Simulation summary

Task: estimate the HSE06 hybrid DFT result for a Tl vacancy defect in DyTlSe₂ in R3̄m (remark: 4f levels left out).
Answer: transition level ε(0/-) measured from the VBM 0.00 eV and transition level ε(0/-) measured down from the CBM 1.70 eV

Task: estimate the r2SCAN with HSE06 band edges result for H at an interstitial site in WLu₂O₆ in P2₁2₁2₁.
Answer: number of unpaired electrons (q = +1) 0.00, number of unpaired electrons (q = 0) 1 and number of unpaired electrons (q = -1) 0.00

Task: estimate the r2SCAN with HSE06 band edges result for an Al vacancy defect in AlYTeO₆ in P3̄1c.
Answer: zero-phonon transition energy for electron capture by the q = -2 defect 3.04 eV, relaxation energy E_rel (electron capture, initial charge -2) 1.45 eV, mean energy of the phonons coupled to electron capture by a center of charge -2 56 meV, lower bound on the Huang–Rhys factor S for electron capture in charge state -2 26.1, classical nonradiative multiphonon (NMP) barrier for electron capture in charge state -2 0.43 eV and peak emission energy Eem for electron capture at charge -2 (if radiative) 1.59 eV

Q: What does r2SCAN+rVV10 with HSE06 band edges give for a F-for-S substitution in emplectite CuBiS₂ (Wyckoff position 4c at (0.38, 0.25, 0.68), growth conditions giving the defect its lowest formation energy) (remark: further charges may be stable)?
A: The energy of defect formation with the Fermi level at the gap centre is 1.10 eV.

Q: What does DD-RSH-CAM give for a N vacancy defect in P₄ON₆ in Pnnm (Wyckoff position 8h (0.18, 0.88, 0.3)) (remark: further charges may be stable)?
A: The transition level ε(+/0) measured from the VBM is 2.82 eV, the transition level ε(+/0) measured down from the CBM is 4.91 eV, the transition level ε(0/-) measured from the VBM is 3.88 eV, the transition level ε(0/-) measured down from the CBM is 3.86 eV, the transition level ε(-/3-) measured from the VBM is 6.60 eV and the transition level ε(-/3-) measured down from the CBM is 1.13 eV.

Task: estimate the HSE06 hybrid DFT result for S vacancy in NaBS2 in R-3c (site 18e at 0.24 0 0.25).
Answer: transition level ε(2+/+) measured from the VBM 0.30 eV, transition level ε(2+/+) measured down from the CBM 3.19 eV, transition level ε(+/0) measured from the VBM 1.78 eV and transition level ε(+/0) measured down from the CBM 1.71 eV

Q: What does r2SCAN meta-GGA give for Ga₄Ba(0 0 1) surface in I4/mmm (top layer half a layer of Ba, then Ga)?
A: The surface energy per unit area is 0.94 J m⁻².

Task: estimate the r2SCAN+rVV10 result for Te₂Se in P6₃mc.
Answer: area-normalized exfoliation energy 21.4 meV/Å², energy per atom required to isolate a layer from the bulk 102 meV atom⁻¹, electrostatic potential step across the monolayer 0.61 eV and layer height h from lowest to highest nucleus 3.46 Å